Computed values

Calculations on the gas-phase dissociative ionization e⁻ + MoCl2(NMe2) → MoCl(NMe2) + Cl⁺ + 2 e⁻ with PBE0-D3(BJ)//ωB97X-D3(BJ) (remark: not checked against measurements) yield an Eth (thermochemical, 0 K) of 17.27 eV.
With CCSD(T)//ωB97X-D3(BJ), we obtain for the ion-pair process e⁻ + Ru(CO)4 → [Ru(CO)3]⁻ + [CO]⁺ + e⁻ (gas phase) (remark: not checked against measurements) an Eth (thermochemical, 0 K) of 13.88 eV.
With B2GP-PLYP-D3(BJ)//ωB97X-D3(BJ), we obtain for the dissociative attachment process e + ZnBrI → I⁻ + ZnBr in the gas phase (remark: not checked against measurements) an Eth (thermochemical, 0 K) of 0.28 eV.
With ωB97M-V//ωB97X-D3(BJ), we obtain for the gas-phase dissociative ionization e⁻ + ZrF4(PH3) → ZrF4 + PH3⁺ + 2 e⁻ (remark: not checked against measurements) an Eth (thermochemical, 0 K) of 10.20 eV.
Calculations on the gas-phase electron-impact dissociative ionization e + PCl2(NCO) → PCl(NCO)⁺ + Cl + 2e with r2SCAN-D4//ωB97X-D3(BJ) (remark: not checked against measurements) yield an Eth (thermochemical, 0 K) of 11.54 eV.
With B2GP-PLYP-D3(BJ)//ωB97X-D3(BJ), we obtain for the CO⁺ + Co(CO)(NO) + 2e⁻ fragmentation channel of gas-phase Co(CO)2(NO) under electron impact (remark: not checked against measurements) an Eth (thermochemical, 0 K) of 15.45 eV.
Calculations on the OH⁺ + Ti(OH)3 + 2e⁻ fragmentation channel of gas-phase Ti(OH)4 under electron impact with CCSD(T)//ωB97X-D3(BJ) (remark: not checked against measurements) yield an Eth (thermochemical, 0 K) of 17.50 eV.
Calculations on the reaction NbCl5(NH3)(g) + e⁻ → NbCl4(NH3)⁻(g) + Cl(g) with ωB97M-V//ωB97X-D3(BJ) (remark: not checked against measurements; far from the other functionals) yield an Eth (thermochemical, 0 K) of 0.40 eV.
With CCSD(T)//ωB97X-D3(BJ), we obtain for the gas-phase dissociative electron attachment e⁻ + Mn(MeCp) → Mn + MeCp⁻ (remark: not checked against measurements) an Eth (thermochemical, 0 K) of 0.81 eV.
Calculations on the gas-phase electron-impact dissociative ionization e + GeHF2 → GeF2⁺ + H + 2e with r2SCAN-D4//ωB97X-D3(BJ) (remark: not checked against measurements) yield an Eth (thermochemical, 0 K) of 12.52 eV.
Calculations on the electron-induced loss of a singly charged hydrogen cation from gas-phase C2HF leaving neutral C2F and 2 free electrons (parent molecule: fluoroacetylene) with ωB97M-V//ωB97X-D3(BJ) yield an Eth (thermochemical, 0 K) of 19.11 eV.
Calculations on the gas-phase dissociative ionization e⁻ + InMe2(GeH3) → InMe(GeH3) + CH3⁺ + 2 e⁻ with PBE0-D3(BJ)//ωB97X-D3(BJ) (remark: not checked against measurements) yield an Eth (thermochemical, 0 K) of 12.55 eV.
With ωB97M-V//ωB97X-D3(BJ), we obtain for the gas-phase dissociative electron attachment e⁻ + Nb(SiH3)Cl4 → NbCl4 + SiH3⁻ (remark: not checked against measurements) an Eth (thermochemical, 0 K) of -0.08 eV.
With CCSD(T)//ωB97X-D3(BJ), we obtain for the gas-phase ion-pair formation e⁻ + AuMe2 → AuMe⁺ + CH3⁻ + e⁻ (remark: not checked against measurements) an Eth (thermochemical, 0 K) of 10.41 eV.
Calculations on the gas-phase ion-pair formation e⁻ + AlMe2(NHMe) → AlMe2⁻ + NHMe⁺ (rearranged) + e⁻ with CCSD(T)//ωB97X-D3(BJ) (remark: not checked against measurements) yield an Eth (thermochemical, 0 K) of 9.38 eV.
With B2GP-PLYP-D3(BJ)//ωB97X-D3(BJ), we obtain for electron-impact ion-pair formation from gas-phase Au(C2H4) giving C2H4⁺ + Au⁻ (remark: not checked against measurements) an Eth (thermochemical, 0 K) of 8.69 eV.
Calculations on the dissociative attachment process e + TeH(SH) → H⁻ + Te(SH) in the gas phase with CCSD(T)//ωB97X-D3(BJ) (remark: not checked against measurements) yield an Eth (thermochemical, 0 K) of 1.86 eV.
Calculations on the gas-phase dissociative electron attachment e⁻ + GeH2(NMe2) → GeH2⁻ + NMe2 with r2SCAN-D4//ωB97X-D3(BJ) (remark: not checked against measurements) yield an Eth (thermochemical, 0 K) of 0.86 eV.
With PBE0-D3(BJ)//ωB97X-D3(BJ), we obtain for the gas-phase dissociative electron attachment e⁻ + GeH3F → GeH2F⁻ + H (remark: not checked against measurements) an Eth (thermochemical, 0 K) of 1.47 eV.
Calculations on the dissociative attachment process e + SnH2(PH3) → H⁻ + SnH(PH3) in the gas phase with ωB97M-V//ωB97X-D3(BJ) (remark: not checked against measurements) yield an Eth (thermochemical, 0 K) of 1.93 eV.
Calculations on the gas-phase dissociative electron attachment e⁻ + ZnCl(hfac) → ZnCl + hfac⁻ (hfac: hexafluoroacetylacetonato) with PBE0-D3(BJ)//ωB97X-D3(BJ) (remark: not checked against measurements) yield an Eth (thermochemical, 0 K) of 0.18 eV.
Calculations on the gas-phase dissociative electron attachment e⁻ + GaMe2(nPr) → GaMe(nPr)⁻ + CH3 with CCSD(T)//ωB97X-D3(BJ) (remark: not checked against measurements) yield an Eth (thermochemical, 0 K) of 2.16 eV.
With PBE0-D3(BJ)//ωB97X-D3(BJ), we obtain for the gas-phase dissociative ionization e⁻ + TiF(NMe2) → Ti(NMe2)⁺ + F + 2 e⁻ (remark: not checked against measurements) an Eth (thermochemical, 0 K) of 12.27 eV.
Calculations on the gas-phase dissociative electron attachment e⁻ + Ti(SiH3)(OMe)3 → Ti(OMe)3⁻ + SiH3 with PBE0-D3(BJ)//ωB97X-D3(BJ) (remark: not checked against measurements) yield an Eth (thermochemical, 0 K) of 2.09 eV.
Calculations on the gas-phase dissociative ionization e⁻ + BH2(OEt) → BH(OEt) + H⁺ + 2 e⁻ with ωB97M-V//ωB97X-D3(BJ) (remark: not checked against measurements) yield an Eth (thermochemical, 0 K) of 17.92 eV.
Calculations on the gas-phase ion-pair formation e⁻ + GaMe2(hfac) → GaMe(hfac)⁺ + CH3⁻ + e⁻ (hfac: hexafluoroacetylacetonato) with B2GP-PLYP-D3(BJ)//ωB97X-D3(BJ) (remark: not checked against measurements) yield an Eth (thermochemical, 0 K) of 9.68 eV.
With r2SCAN-D4//ωB97X-D3(BJ), we obtain for the gas-phase dissociative ionization e⁻ + CHFI2 → CHFI⁺ + I + 2 e⁻ an Eth (thermochemical, 0 K) of 10.13 eV.
With ωB97M-V//ωB97X-D3(BJ), we obtain for the H⁻ + OAc⁺ (rearranged) ion-pair channel of gas-phase AcOH under electron impact (parent molecule: acetic acid) (remark: not checked against measurements) an Eth (thermochemical, 0 K) of 11.52 eV.
With B2GP-PLYP-D3(BJ)//ωB97X-D3(BJ), we obtain for the H2O⁺ + BF2 + 2e⁻ fragmentation channel of gas-phase BF2(OH2) under electron impact (remark: not checked against measurements) an Eth (thermochemical, 0 K) of 12.66 eV.
With r2SCAN-D4//ωB97X-D3(BJ), we obtain for the gas-phase dissociative electron attachment e⁻ + TaF2Cl2 → TaFCl2 + F⁻ (remark: not checked against measurements; a ground state's spin is unsure) an Eth (thermochemical, 0 K) of 2.68 eV.
Calculations on the electron-induced loss of a singly charged oxygen cation from gas-phase GaOBr leaving neutral GaBr and 2 free electrons with ωB97M-V//ωB97X-D3(BJ) (remark: not checked against measurements) yield an Eth (thermochemical, 0 K) of 16.72 eV.
With CCSD(T)//ωB97X-D3(BJ), we obtain for the gas-phase dissociative ionization e⁻ + NiMe → Ni⁺ + CH3 + 2 e⁻ (remark: not checked against measurements) an Eth (thermochemical, 0 K) of 10.19 eV.